Simulation summary

r²SCAN predicts that TiZr3Sr4O12 (space group P-1) has a V_zz at the Ti nucleus of 0.55 ×10²¹ V/m², an EFG asymmetry (Ti) of 0.84, an absolute value of eQV_zz/h at the titanium nucleus of 3.28 MHz and a highest ν_NQR(Ti) of 0.649 MHz.
r²SCAN gives IrSr4Ba (space group C2/m) a V/N of 48 Å^3/atom.